surface-hydroxylated m-ZrO2(-111) (4.5 OH_br/nm²), surface Zr atom (bonded to 6 O; 1.4 Å below the adsorbate-free surface's top heavy atom) beside intact adsorbed NH3, adsorbed at an areal density of 0.75/nm² by r2SCAN+rVV10 (remark: a bond of the surface opens) => minimum Zr–O bond length 1.97 Å, distance from Zr to its farthest bonded O neighbor 2.20 Å